PBEsol gives an Al-for-In substitution (Al_In) in calcium lanthanum indium oxide (CaLa2InO) (P2/m) (substituted fraction x = 1/6) a D(E) averaged from about 0.4 eV below to about 0.4 eV above EF of 0.578 states/eV per atom.
HSE03 gives a neutral Co vacancy (V_Co) (site 3 of 3) in lanthanum cobalt nickel silicide (La2Co3NiSi4) (P-4m2) (simulation box of 30 atoms) a D(E) averaged from about 0.4 eV below to about 0.4 eV above EF of 0.427 states/eV per atom, a spin polarization near the Fermi level of 8.34 %, a net spin magnetisation per cell of 11.9 μB and a maximum spin magnetic moment on a single atom of 1.637 μB.
r²SCAN+SOC predicts that a Cd-for-Al substitution (Cd_Al) in Nb2AlC MAX phase (P63/mmc) (25% Cd-doped) has a D(E) averaged from about 0.4 eV below to about 0.4 eV above EF of 0.397 states/eV per atom.
r2SCAN gives a Zr-for-Nb substitution (Zr_Nb) in Nb-Co compound NbCo5 (F-43m) (substituted fraction x = 1/4) a D(E) averaged from about 0.4 eV below to about 0.4 eV above EF of 1.106 states/eV per atom, a spin polarization near the Fermi level of -59.88 %, a net spin magnetisation per cell of 30.19 μB and a maximum spin magnetic moment on a single atom of 1.812 μB.
r²SCAN+D3(BJ)-ATM predicts that zirconium oxide (Zr2O) (P42/mnm) has a D(E) averaged from about 0.4 eV below to about 0.4 eV above EF of 0.510 states/eV per atom.
PBEsol gives a neutral H interstitial in Mg8AuAl2 (Immm) (44-atom cell) a D(E) averaged from about 0.4 eV below to about 0.4 eV above EF of 0.349 states/eV per atom.
PBEsol gives a Ca-for-Sr substitution (Ca_Sr) in Sr-Cu-Al compound SrCuAl2 (R-3m) (substituted fraction x = 1/8) a D(E) averaged from about 0.4 eV below to about 0.4 eV above EF of 0.576 states/eV per atom.
r²SCAN+rVV10 predicts that a neutral Fe-on-Ir antisite defect (Fe_Ir) in Fe-Ir compound Fe3Ir (Fm-3m) (simulation box of 32 atoms) has a D(E) averaged from about 0.4 eV below to about 0.4 eV above EF of 0.489 states/eV per atom, a spin polarization near the Fermi level of -29.48 %, a net spin magnetisation per cell of 77.23 μB and a maximum spin magnetic moment on a single atom of 3.054 μB.
SCAN+rVV10 predicts that a P-for-N substitution (P_N) (site 3 of 3) in Ga2NAs (Pm) (substituted fraction x = 1/6) has a D(E) averaged from about 0.4 eV below to about 0.4 eV above EF of 0.076 states/eV per atom.
HISS gives a neutral Au vacancy (V_Au) in niobium gold carbide (Nb2AuC) (R-3m) (simulation box of 28 atoms) a D(E) averaged from about 0.4 eV below to about 0.4 eV above EF of 0.420 states/eV per atom.
PBEsol gives the Ti-Mo-Co compound Ti5MoCo4 (P4/mmm) a D(E) averaged from about 0.4 eV below to about 0.4 eV above EF of 1.063 states/eV per atom.
r2SCAN predicts that a Pt-for-Pd substitution (Pt_Pd) in Sr-Pd-Al compound SrPd4Al8 (C2/m) (substituted fraction x = 1/8) has a D(E) averaged from about 0.4 eV below to about 0.4 eV above EF of 0.268 states/eV per atom.
r2SCAN predicts that a Sr-for-Ba substitution (Sr_Ba) in Ba-Pd-Ga compound BaPdGa (P63/mmc) (25% Sr-doped) has a D(E) averaged from about 0.4 eV below to about 0.4 eV above EF of 0.730 states/eV per atom.
PBEsol+SOC predicts that gold indium silicide (Au12InSi) (R-3) has a D(E) averaged from about 0.4 eV below to about 0.4 eV above EF of 0.287 states/eV per atom and a mixing energy relative to Au6Si and Au6In in the R-3 structure of -18.35 meV/atom.
LDA gives a neutral Ba vacancy (V_Ba) in Ba-In-Al compound Ba2In7Al (P-4m2) (simulation box of 30 atoms) a D(E) averaged from about 0.4 eV below to about 0.4 eV above EF of 0.337 states/eV per atom.
PBEsol gives a neutral La-on-In antisite in La3Rh2CuIn3 (P31m) (27-atom cell) a D(E) averaged from about 0.4 eV below to about 0.4 eV above EF of 0.631 states/eV per atom.
HISS predicts that a neutral Zn-on-Sb antisite defect (Zn_Sb) (site 2 of 3) in yttrium zinc antimonide (Y2ZnSb4) (P-4m2) (simulation box of 28 atoms) has a D(E) averaged from about 0.4 eV below to about 0.4 eV above EF of 0.221 states/eV per atom.
PBEsol predicts that Ge substituting for Ga (site 3 of 3) in Ba2MgGa4Al3 (C222) (1 in 12) has a D(E) averaged from about 0.4 eV below to about 0.4 eV above EF of 0.290 states/eV per atom.
r²SCAN+SOC predicts that Cd substituting for Mg in Mg2YPd5 (I4/mmm) (1 in 8) has a D(E) averaged from about 0.4 eV below to about 0.4 eV above EF of 0.323 states/eV per atom.
r²SCAN+D3(BJ) predicts that ZrW2MoSe5S3 (Pm) has a D(E) averaged from about 0.4 eV below to about 0.4 eV above EF of 0.266 states/eV per atom and a mixing energy relative to ZrW2MoS8 and ZrW2MoSe8 in the Pmm2 structure of 12.58 meV/atom.
WC gives a neutral Ca-on-Rh antisite defect (Ca_Rh) in calcium rhodium phosphide (Ca2Rh3P) (R-3m) (simulation box of 24 atoms) a D(E) averaged from about 0.4 eV below to about 0.4 eV above EF of 0.494 states/eV per atom.
r²SCAN+SOC gives silver rhodium selenide (AgRh5Se8) (I-4m2) a D(E) averaged from about 0.4 eV below to about 0.4 eV above EF of 0.520 states/eV per atom.
LAK gives potarite (PdHg) a D(E) averaged from about 0.4 eV below to about 0.4 eV above EF of 0.277 states/eV per atom.
HSE06 predicts that Si3C (P-3m1) has a D(E) averaged from about 0.4 eV below to about 0.4 eV above EF of 0.116 states/eV per atom.